{"compound": "Na2Li2CaP2", "space_group": "R-3m", "method": "WC", "volume [Å³/atom]": 19}
{"compound": "intermetallic V4In3", "space_group": "No. 191", "method": "r²SCAN", "remark": "not the ground state; doubtful", "volume [Å³/atom]": 17}
{"compound": "SrCu2O3", "space_group": "Pmmn", "method": "MACE-MPA-0 (machine-learned potential)", "volume [Å³/atom]": 14}
{"compound": "intermetallic MgIr2Ga", "space_group": "No. 123", "system": "(100) in-plane biaxial strain of -0.75%", "method": "SCAN+rVV10", "volume [Å³/atom]": 13}